formula & symmetry & functional & high-frequency dielectric constant & optical index n & refractive index anisotropy (Δn) & normal-incidence reflectance below the band gap & electronic polarisability [Å³ per formula unit] \\
\hline
In2SiSeS2 & P-1 & HSE06 & 8.30 & 2.88 & 0.374 & 0.235 & 26.2 \\